Simulation summary

Formula  Case  Method  Remark  Result
an isolated pair of neutral In and Bi atoms  lowest electronic state found  scalar-relativistic r2SCAN  -  energy of the next electron configuration found above the lowest at 2 Å separation 0.56 eV; energy of the next electron configuration found above the lowest at 2.2 Å separation 0.06 eV; energy of the next electron configuration found above the lowest at 2.4 Å separation 0.55 eV; energy of the next electron configuration found above the lowest at 2.6 Å separation 0.25 eV
Ga-Zn-O in the amorphous phase (Ga:Zn at. ratio 2:1)  O atom (bonded to 2 Ga and 1 Zn; 3.07 Å from the defect) at interstitial H (charge -1; as H on metal; nearest metals Ga at 1.6 Å, Ga at 1.9 Å, Ga at 2.6 Å, Zn at 2.7 Å and Zn at 3.2 Å)  LAK on r2SCAN geometries  such values missed their lab check; a learned potential made the glass; usually not the lowest form at this charge  ¹⁷O QCC (C_Q) 5.15 MHz
gas-phase electron-impact dissociative ionization PO2F + e⁻ → O⁺ + POF + 2e⁻  -  r2SCAN-D4//ωB97X-D3(BJ)  not checked against measurements  thermodynamic energy threshold E_thr at 0 K 18.58 eV
nitrogen diffusion from below toward the Al(111) surface  2.0 N atoms/nm², from its most stable site up to 2.15 Å deep to that on the surface  RPBE on rescaled rev-vdW-DF2 geometries  a lower route may have been missed  zero-point-exclusive overall barrier height 1.01 eV